Computed values

At the PBEsol on r2SCAN geometries level, nickel diffusion via vacancies in Ag [Fm-3m] (Ag-site substitutional–vacancy pair, vacancy also on the Ag site) (remark: the same calculation in r2SCAN missed its lab check on differences between solutes) shows an E_a for diffusion, equilibrium c_v of 2.00 eV and an E_a for diffusion at constant c_v of 1.01 eV.

According to DFT (r2SCAN), sodium diffusion via vacancies in Ta₂AlC [P6₃/mmc] (Al-site substitutional–vacancy pair, vacancy also on the Al site) (remark: this method missed its lab check; diffusion in real samples may be far faster) has a diffusion activation energy at the equilibrium vacancy concentration, bulk Al reference of 3.95 eV.